DFT results

1. BVS$_{4}$ (I$\bar{4}$): r²SCAN conduction-band effective mass 0.83 m_e
2. TiNiSi (F$\bar{4}$3m): GGA-PBEsol conduction-band effective mass 0.89 m_e
3. Li$_{9}$Bi$_{2}$Sb (Immm): vdW-DF2 (remark: doubtful) conduction-band effective mass 0.35 m_e
4. ordered Hf$_{0.5}$Ti$_{0.5}$S$_{2}$ (Pc): GGA-PBEsol (remark: doubtful: the gap is so narrow that the bands may be inverted) conduction-band effective mass 0.88 m_e
5. Ga4AlP4As (R3m): WC conduction-band effective mass 0.38 m_e
6. CsRbPtI$_{6}$ (F$\bar{4}$3m): GGA-PBE (remark: doubtful: the gap is so narrow that the bands may be inverted) conduction-band effective mass 0.32 m_e
7. ordered AgAl$_{0.5}$Ga$_{0.5}$Se$_{2}$ (I$\bar{4}$): r²SCAN conduction-band effective mass 0.13 m_e
8. SnPS$_{3}$ (R$\bar{3}$): GLLB-SC (remark: doubtful: differences from other cells or methods may come from unequal k-meshes, smearings or other settings) conduction-band effective mass 0.98 m_e
9. Hf$_{2}$ZrS$_{4}$Te$_{2}$ (C2/m), sheet, 1 layer: r²SCAN conduction-band effective mass 0.45 m_e
10. Ga$_{4}$AlP$_{4}$N (Cm): r²SCAN conduction-band effective mass 0.15 m_e
11. ordered CuGa$_{0.5}$Al$_{0.5}$O$_{2}$ (Pnnm): revPBE conduction-band effective mass 0.52 m_e
12. HfSnSi$_{2}$O$_{8}$ (I$\bar{4}$m2): GGA-PBEsol conduction-band effective mass 0.42 m_e
13. SnPb$_{3}$F$_{8}$ (Pm$\bar{3}$m): WC conduction-band effective mass 0.67 m_e
14. CsTlSnCl$_{6}$ (F$\bar{4}$3m): r²SCAN conduction-band effective mass 0.55 m_e
15. Ge$_{2}$BiSb$_{3}$Te$_{8}$ (Pm): rev-vdW-DF2 (remark: doubtful: the gap is so narrow that the bands may be inverted) conduction-band effective mass 0.12 m_e
16. Al7InN4P4 (Cm): GGA-PBE conduction-band effective mass 0.22 m_e
17. ZrSi$_{2}$O$_{6}$ (C222): GGA-PBEsol conduction-band effective mass 0.62 m_e
18. ordered Mg$_{0.75}$Zn$_{0.25}$Sn$_{0.5}$Ge$_{0.5}$N$_{2}$ (P1): GGA-PBE conduction-band effective mass 0.17 m_e
19. Sn$_{2}$BiSb$_{3}$Te$_{8}$ (Cm), sheet, 2 layers: rev-vdW-DF2 conduction-band effective mass 0.10 m_e
20. rhombohedral SSb₂SeTe (R3m, No. 160): DFT-LDA conduction-band effective mass 0.94 m_e
21. CsK3Ag4Ti2Te8 (Amm2): r²SCAN conduction-band effective mass 1.02 m_e
22. BiSbSeTe$_{2}$ (P2/m), sheet, 2 layers: PBE+D3(BJ) conduction-band effective mass 0.08 m_e
23. ScInGa2B4N8 (C2): GGA-PBEsol conduction-band effective mass 0.51 m_e
24. ordered LiMgAs$_{0.75}$P$_{0.25}$ (P$\bar{4}$3m): rev-vdW-DF2 conduction-band effective mass 0.30 m_e